Formula; Case; Theory; Remark; Result
bare (010) surface of NiSi (space group Pnma, b < a and b < c); "S atom (in OS; bonded to O, and to Si and Ni of the surface) of reacted SOCl2 (split into OS (on Ni and Si) and 2 × Cl (on Si)), θ = 0.89 nm⁻²"; RPBE ΔSCF on r2SCAN+rVV10 geometries; "not checked against measurements; the thin slab distorts; the surface is metastable, as it has a lower form; other products may be lower"; S 2p3/2 CLS after adding the surface's pre-adsorption work function (ref. S bonded to O and 2 Cl in SOCl2 gas) -6.77 eV
dried amorphous SiO2, with strained, exposed Si and 1.4 free OH per nm²; "S atom (in C2H5S; bonded to C, and to Si of the surface; accepting an H bond from O) of reacted EtSH (split into C2H5S (on Si) and H (on O)), coverage 0.69 per nm²"; PBEsol ΔSCF on r2SCAN+rVV10 geometries; "not checked against measurements; one small patch, and a learned potential made the glass; the surface is metastable, as it has a lower form; other products may be lower"; S 2p3/2 XPS chemical shift with respect to gaseous ethanethiol (S bonded to H and C) -0.90 eV
clean (001)-oriented C54 TiSi2 surface; S atom (bonded to H and C, and to Ti of the surface) of intact adsorbed MeSH, θ = 0.64 nm⁻²; PBEsol ΔSCF on r2SCAN+rVV10 geometries; "not checked against measurements; the thin slab distorts; the surface is metastable, as it has a lower form"; core-level S 2p3/2 binding-energy shift (relative to S bonded to H and C in gaseous MeSH, after adding the adsorbate-free surface's work function) -1.67 eV
hydroxylated monoclinic ZrO2(-111), with 4.5 bridging OH per nm²; "S atom (bonded to H and C, and to Zr of the surface; donating an H bond to O) of intact adsorbed EtSH, coverage 0.75 per nm²"; PBEsol ΔSCF on r2SCAN+rVV10 geometries; "not checked against measurements; at best metastable, as a reacted form is lower"; S 2p3/2 XPS chemical shift with respect to gaseous ethanethiol (S bonded to H and C) -1.07 eV
clean RuAl(110); S atom (bonded to 2 Ru and Al of the surface) of reacted COS (split into CO (on Ru) and S (on Al and Ru)), θ = 1.00 nm⁻²; r2SCAN ΔSCF on r2SCAN+rVV10 geometries; "not checked against measurements; other products may be lower"; "S 2p3/2 CLS vs. C-bonded S in gas-phase COS (WF of the adsorbate-free surface added) -4.63 eV; initial-state contribution to the S 2p3/2 core-level shift relative to S bonded to C in gas-phase COS, with the work function of the adsorbate-free surface added -0.20 eV; final-state contribution to the S 2p3/2 core-level shift relative to S bonded to C in gas-phase COS, with the work function of the adsorbate-free surface added -4.43 eV"
hydroxylated β-Ga2O3(010) at a terminal OH coverage of 5.8 nm⁻² and a bridging OH coverage of 5.8 nm⁻²; "S atom (in C2H5S; bonded to C, and to Ga of the surface; accepting an H bond from O) of the adsorbed product of the step OH* + EtSH → SEt* + H2O, θ = 0.73 nm⁻²"; PBEsol ΔSCF on r2SCAN+rVV10 geometries; "not checked against measurements; the product may have lower forms"; S 2p3/2 XPS chemical shift with respect to gaseous ethanethiol (S bonded to H and C) -2.32 eV
CoSi2(111) (bare, Si-Co-Si termination); S atom (bonded to O and 2 Cl, and to Co of the surface) of intact adsorbed SOCl2, θ = 0.91 nm⁻²; PBEsol ΔSCF on r2SCAN+rVV10 geometries; "not checked against measurements; at best metastable, as a reacted form is lower"; S 2p3/2 CLS after adding the surface's pre-adsorption work function (ref. S bonded to O and 2 Cl in SOCl2 gas) -3.54 eV
bare Cu(111); S atom (bonded to 2 O, and to Cu of the surface) of intact adsorbed SO2, coverage 1.14 per nm²; r2SCAN ΔSCF on r2SCAN+rVV10 geometries; not checked against measurements; "S 2p3/2 BE shift from S with 2 bonded O neighbors in SO2 vapor (WF of the adsorbate-free surface added) -5.90 eV; sulfur 2p3/2 chemical shift (initial-state part, relative to sulfur bonded to 2 O in SO2 vapour, after adding the work function of the surface without adsorbates) -1.13 eV; core-hole screening part of ΔEB(S 2p3/2) relative to S coordinated by 2 O in SO2(g), with the adsorbate-free work function Φ added -4.77 eV"
clean NiAl(110); S atom (bonded to 2 Ni and 2 Al of the surface) of reacted SF4 (split into S (on Al and Ni), 2 × F (on Al and Ni) and 2 × F (on Al)), θ = 1.08 nm⁻²; r2SCAN ΔSCF on r2SCAN+rVV10 geometries; "not checked against measurements; other products may be lower"; "S 2p3/2 BE shift from S with 4 bonded F neighbors in SF4 vapor (WF of the adsorbate-free surface added) -11.22 eV; sulfur 2p3/2 chemical shift (initial-state part, relative to sulfur bonded to 4 F in SF4 vapour, after adding the work function of the surface without adsorbates) -6.66 eV; core-hole screening part of ΔEB(S 2p3/2) relative to S coordinated by 4 F in SF4(g), with the adsorbate-free work function Φ added -4.56 eV"
aminated monoclinic HfO2(001) (bridging NH2: 3.8 nm⁻², bridging OH: 3.8 nm⁻²); "S atom (bonded to H and C, and to Hf of the surface; accepting an H bond from N) of intact adsorbed EtSH, θ = 0.95 nm⁻²"; PBEsol ΔSCF on r2SCAN+rVV10 geometries; "not checked against measurements; the surface is metastable, as it has a lower form"; S 2p3/2 XPS chemical shift with respect to gaseous ethanethiol (S bonded to H and C) -0.68 eV
clean Ir(111) surface; S atom (bonded to 2 H, and to Ir of the surface) of intact adsorbed H2S, θ = 0.98 nm⁻²; r2SCAN ΔSCF on r2SCAN+rVV10 geometries; "not checked against measurements; at best metastable, as a reacted form is lower"; "S 2p3/2 BE shift from S with 2 bonded H neighbors in H2S vapor (WF of the adsorbate-free surface added) -0.69 eV; sulfur 2p3/2 chemical shift (initial-state part, relative to sulfur bonded to 2 H in H2S vapour, after adding the work function of the surface without adsorbates) 2.80 eV; core-hole screening part of ΔEB(S 2p3/2) relative to S coordinated by 2 H in H2S(g), with the adsorbate-free work function Φ added -3.49 eV"
amorphous Al2O3 with 7.2 F per nm²; "S atom (bonded to 2 H, and to Al of the surface; donating an H bond to F) of intact adsorbed H2S, coverage 0.90 per nm²"; PBEsol ΔSCF on r2SCAN+rVV10 geometries; "not checked against measurements; one small patch, and a learned potential made the glass; the surface is metastable, as it has a lower form; a bond of the surface opens"; EB(S 2p3/2) − EB(S 2p3/2 of S bonded to 2 H in gas-phase H2S) 0.83 eV
dimerized (100) surface of Si0.5Ge0.5 with (2×1) periodicity and one hydrogen atom adsorbed on each dimer atom; "S atom (in F4S, which has no bond to the surface; bonded to 4 F) of reacted SF6 (split into F4S (with no bond to the surface) and 2 × F (on Si)), θ = 0.82 nm⁻²"; r2SCAN ΔSCF on r2SCAN+rVV10 geometries; "not checked against measurements; one random arrangement of the alloy; other products may be lower; less sure, as electrons probably drifted into a level that the hole pulls down; a charge-transfer final state, so the main line may lie higher"; "EB(S 2p3/2) − EB(S 2p3/2 of S bonded to 6 F in gas-phase SF6) -6.26 eV; screening contribution to the S 2p3/2 binding energy shift with respect to S bound to 6 F atoms in gaseous SF6 -2.94 eV"
clean Rh(111) surface; S atom (bonded to 4 F, and to 2 Rh of the surface) of intact adsorbed SF4, θ = 1.01 nm⁻²; r2SCAN ΔSCF on r2SCAN+rVV10 geometries; not checked against measurements; "S 2p3/2 BE shift from S with 4 bonded F neighbors in SF4 vapor (WF of the adsorbate-free surface added) -5.47 eV; sulfur 2p3/2 chemical shift (initial-state part, relative to sulfur bonded to 4 F in SF4 vapour, after adding the work function of the surface without adsorbates) -0.80 eV; core-hole screening part of ΔEB(S 2p3/2) relative to S coordinated by 4 F in SF4(g), with the adsorbate-free work function Φ added -4.67 eV"
amorphous InGaZnO4 surface with OH at an areal density of 6.9 nm⁻²; "S atom (bonded to H and C, and to Ga of the surface; donating an H bond to O) of intact adsorbed EtSH, θ = 0.86 nm⁻²"; r2SCAN ΔSCF on r2SCAN+rVV10 geometries; "not checked against measurements; one small patch, and a learned potential made the glass; the surface is metastable, as it has a lower form"; "S 2p3/2 XPS chemical shift with respect to gaseous ethanethiol (S bonded to H and C) -0.69 eV; initial-state part of the S 2p3/2 shift (relative to S bonded to H and C in gaseous EtSH) 0.95 eV; final-state (screening) part of the S 2p3/2 shift (relative to S bonded to H and C in gaseous EtSH) -1.64 eV"
clean β-Si3N4(0001) surface; "S atom (in SH; bonded to H, and to Si of the surface; donating an H bond to N) of reacted H2S (split into SH (on Si) and H (on N)), θ = 0.67 nm⁻²"; HSE06 ΔSCF on r2SCAN+rVV10 geometries; "not checked against measurements; the surface is metastable, as it has a lower form; other products may be lower"; EB(S 2p3/2) − EB(S 2p3/2 of S bonded to 2 H in gas-phase H2S) -2.85 eV